DFT results

crystal	method	remark	E_ads at the step foot (vs. free atom, negative = bound) [eV]
a single Pd adatom at a B step (with a triangular microfacet) of Ru(0001)	PBEsol	the same calculation in r2SCAN+rVV10 missed its lab check on metal adatoms	-4.805
one adsorbed gold atom at a step with a triangular microfacet (B type) on the (0001) surface of zirconium	PBEsol	the same calculation in r2SCAN+rVV10 missed its lab check on metal adatoms	-4.997
single Au adatom at an A step (with a square microfacet) of Pt(111)	r2SCAN+rVV10	this method missed its lab check on metal adatoms; the slab's magnetism may be an artefact	-4.021
a single Cu adatom at a B step (with a triangular microfacet) of Zn(0001)	PBEsol	the same calculation in r2SCAN+rVV10 missed its lab check on metal adatoms	-3.532
isolated Ti adatom at a close-packed step edge of V(110)	r2SCAN+rVV10	this method missed its lab check on metal adatoms	-5.030
one adsorbed manganese atom at a step with a triangular microfacet (B type) on the (111) surface of palladium	RPBE	the same calculation in r2SCAN+rVV10 missed its lab check on metal adatoms; the slab's magnetism may be an artefact	-3.734
single Hf adatom at an A step (with a square microfacet) of Rh(111)	PBEsol	the same calculation in r2SCAN+rVV10 missed its lab check on metal adatoms	-9.415
single Hf adatom at an A step (with a square microfacet) of Ir(111)	RPBE	the same calculation in r2SCAN+rVV10 missed its lab check on metal adatoms	-8.482
single Zn adatom at an A step (with a square microfacet) of Re(0001)	PBEsol	the same calculation in r2SCAN+rVV10 missed its lab check on metal adatoms	-2.483
single Zn adatom at an A step (with a square microfacet) of Ag(111)	RPBE	the same calculation in r2SCAN+rVV10 missed its lab check on metal adatoms	-0.746